β-molybdenum monoboride, -0.8% biaxial strain parallel to (001) by r2SCAN meta-GGA => lowest zone-centre optic mode frequency (negative when imaginary) 212.3 cm^-1
GaBAsSb (Cc) by PET-OMAD-S (machine-learned potential) => volume per atom 19.9 Å³ per atom